## MgO (space group Fm-3m), Hg on Mg's site, charge -1, spin 1/2, about Oh symmetry, nucleus: Mg with 6 O at 2.10 to 2.11 Å, 5.15 Å from the atom with the most spin, mean of 24 alike
DD-PBE0 on HSE06 geometries results
remark: the isotropic part lacks core polarization
isotropic ²⁵Mg hyperfine coupling a: -0.39 MHz
axial ²⁵Mg hyperfine coupling b (A∥ = a + 2b): -0.03 MHz